ruthenium cobalt nickel silicide RuCoNiSi6 (space group No. 156), uniaxial [1-100] strain of +2%, laterally clamped; DFT-r2SCAN; density of electronic states g(E) within roughly 0.2 eV on either side of the Fermi level 0.315 states/eV per atom